First-principles data

Ir(111) (clean), band of the symmetric Ir-O stretch of O bonded to three Ir (one mode per cell) at the reacting site after the step RuO4 → RuO3* + O*, simulation cell of 1.0 nm² by r²SCAN+rVV10 (remark: not checked against measurements; the product may have lower forms) => IR intensity per cell with the field normal to the surface 2.0 km/mol
amorphous In-Ga oxide (In:Ga = 1:2), Ga atom (bonded to 5 O at 1.86 to 2.05 Å), defect-free, quenched sample 5 by r2SCAN (remark: such values missed their lab check; a learned potential made the glass) => NQCC C_Q for Ga-71 -19.8 MHz, ηQ 0.80
non-crystalline In–Ga–Zn oxide with [In]:[Ga]:[Zn] = 1:2:1, O atom (bonded to 1 In and 2 Ga; 2.92 Å from the defect) at an O vacancy with one H 3.5 Å away (charge -1; as H on metal; the missing O was bonded to 1 In and 2 Ga; the metals nearest to the vacant site are In at 1.5 Å, Ga at 1.7 Å, In at 2.6 Å, Ga at 2.9 Å and Ga at 3.2 Å) by LAK on r²SCAN geometries (remark: such values missed their lab check; a learned potential made the glass; metals trap two of the electrons, and in HSE06 such forms are almost never as stable as charge +1) => C_Q(¹⁷O) 5.54 MHz
the aqueous cleavage of the Si-O bond of SiH3-OH by water (helped by H3PO4), 3 further explicit waters, etchant at 1 mol/L, associative path by LC-ωPBE-D3(BJ)/SMD//B3LYP-D4 (remark: this method missed its lab check; the change with temperature is unreliable) => base-10 logarithm of the per-bond Eyring rate in s⁻¹ at 80 °C and an etchant concentration of 1 mol L⁻¹ 3.6, base-10 logarithm of the per-bond Eyring rate in s⁻¹ at 160 °C and an etchant concentration of 1 mol L⁻¹ 3.9
amorphous oxide of In and Ga in the atomic ratio 2:1, O atom (bonded to 2 In and 2 Ga; 3.44 Å from the defect) at an O vacancy with one H 2.6 Å away (charge -1; as H on metal; the missing O was bonded to 2 In and 1 Ga; the metals nearest to the vacant site are In at 1.4 Å, In at 1.9 Å, Ga at 2.2 Å, In at 3.4 Å and In at 3.4 Å) by LAK on r²SCAN geometries (remark: such values missed their lab check; a learned potential made the glass; metals trap two of the electrons, and in HSE06 such forms are almost never as stable as charge +1) => C_Q(¹⁷O) 1.49 MHz
diffusion of the pair of substitutional Mg and a vacancy on Al sites along the Σ5 (310)[001] symmetric tilt grain boundary in θ-CuAl2 by PBEsol (remark: not checked against measurements) => energy change on moving the defect from bulk CuAl2 to the boundary (negative if energetically favourable) -0.76 eV
α-cristobalite SiO2(101) surface with 4.9 single silanol groups per nm², Cl atom (bonded to Sn; accepting an H bond from O; one of 2 alike) of intact adsorbed SnCl2, coverage = 0.61/nm2 by r²SCAN ΔSCF on r²SCAN+rVV10 geometries (remark: its lab check passed, but had no case like this) => Cl 2p3/2 binding energy (referenced to the vacuum level of the adsorbate-free surface, calibrated to one measured line) 204.38 eV
non-crystalline In–Ga–Zn oxide with [In]:[Ga]:[Zn] = 2:3:1, O atom (bonded to 1 In, 2 Ga and 1 Zn; to 1 In, 1 Ga and 2 Zn without the defect; 2.77 Å from the defect) at interstitial H (charge -1; as a hydroxyl; nearest metals Zn at 2.3 Å, Zn at 2.4 Å, In at 2.6 Å, Ga at 2.6 Å and Ga at 2.7 Å) by r2SCAN (remark: not checked against measurements; a learned potential made the glass; metals trap two of the electrons, and in HSE06 such forms are almost never as stable as charge +1; includes a lasting rearrangement of the glass; without the cell's charged background, about 0.2 eV higher per unit of positive charge; with the core hole its sign may differ) => initial-state contribution to the O 1s binding energy shift from the average over O atoms in the defect-free film 0.00 eV, initial-state contribution to the O 1s binding energy shift, referenced to the same atom with no defect present -0.19 eV
aluminum nitride, S(N)–O(N) complex, charge +1, spin 1/2, about C1 symmetry, nucleus: Al with 4 N at 1.87 to 1.89 Å, 5.01 Å from the atom with the most spin by HSE06 (remark: this charge is never the stable one; the isotropic part lacks core polarization) => smallest-magnitude principal value of the ²⁷Al hyperfine tensor 30.1 MHz, intermediate-magnitude principal component of A(²⁷Al) 30.2 MHz, largest-magnitude principal value of the ²⁷Al hyperfine tensor 35.5 MHz
arsenic-doped ZnSe (F-43m) with a dopant concentration of 6.9×10²⁰ atoms/cm³ (3.12% of the selenium replaced), periodic dopants in charge state q = 0, undoped lattice parameters from r2SCAN, w/o SOC by LAK on r²SCAN geometries (remark: not checked against measurements) => spectral weight retained by the unfolded band at EF 61 %, arsenic admixture in the band at the Fermi energy 17 %, contribution of the replaced host atom to the band at the Fermi surface before doping 2.4 %
rutile SnO2 in P42/mnm, S on O's site, net spin 0 μB at charge +2 and 1 μB at charge +1, in a metastable form at charge +2 by DD-r²SCAN (remark: one charge is never the lowest (negative U)) => (2+/+) CTL above the VBM 1.53 eV, (2+/+) CTL below the CBM 2.46 eV
4H-silicon carbide in P63mc, no. 186, C(i)–C(i) complex, spin magnetic moments of 0 and 1 μB in charge states +2 and +1, respectively by r2SCAN (remark: this method missed its lab check) => (2+/+) CTL above the VBM 0.06 eV, (2+/+) CTL below the CBM 2.55 eV
product complex of the gas-phase protolysis TaH2(NH2)Cp2 + NH3 → TaH(NH2)2Cp2 + H2, singlet state by ωB97X-D3(BJ) => S − ΣS(free reactants) at 298 K, 1 bar -122.9 J/(mol K), Hirshfeld fragment charge (first reactant) 0.23 e
gaseous SiPh(OMe)2, name: dimethoxo(phenyl)silicon by G0W0@ωB97X-D3(BJ)//ωB97X-D3(BJ) (remark: not checked against measurements) => IE of occupied level 19, numbered from the top with degenerate levels merged 15.9 eV, IE of occupied level 20, numbered from the top with degenerate levels merged 16.4 eV, IE of occupied level 21, numbered from the top with degenerate levels merged 17.0 eV, IE of occupied level 22, numbered from the top with degenerate levels merged 17.8 eV, IE of occupied level 23, numbered from the top with degenerate levels merged 19.4 eV, IE of occupied level 24, numbered from the top with degenerate levels merged 22.6 eV
wurtzite-type ZnS with cadmium substituted on 4.17% of the cation sites, σ = 0, Zn46Cd2S48 SQS (one configuration), homogeneous P reversal, wurtzite → h-BN-like → inverted wurtzite by HSE06 on r²SCAN+rVV10 geometries (remark: not checked against measurements) => polarization reversal barrier 329.6 meV per formula unit
gallium phosphide, point defect Ga(P), spin magnetic moments of 2 and 1 μB in charge states 0 and -1, respectively by DD-r²SCAN (remark: the spin is unsure; such values missed their lab check) => emission FWHM at 0 K for hole capture in charge state -1 0.17 eV